Simulation summary

Calculations on a (100) slab of CaNiPN [P4/nmm] (thickness t = 9.0 Å) with DFT (LDA) yield a work function of 3.5 eV.